Computed values

- brookite-structured TiO2 (110)–TiN (001) interface: r2SCAN+rVV10 with HSE06 band edges n-SBH 0.35 eV